Simulation summary

Q: What does HSE03 give for tetragonal Y2W (space group I4/mmm)?
A: The electronic DOS in a window of about ±0.2 eV centered on the Fermi energy is 1.357 states/eV per atom and the mean carrier speed at the Fermi energy is 3.446 10⁵ m/s.

Task: estimate the MACE-MPA-0 (machine-learned potential) result for rhombohedral V3RuNi3Si5 (space group R3m).
Answer: compression modulus 126 GPa

Q: What does PET-OMat-S (machine-learned potential) give for orthorhombic NbRuCoAl (space group Pmmm)?
A: The compression modulus is 198 GPa.

Q: What does SOGGA give for Ni3AuC (space group Pm-3m)?
A: The net magnetic moment μ is 0.11 μB/atom.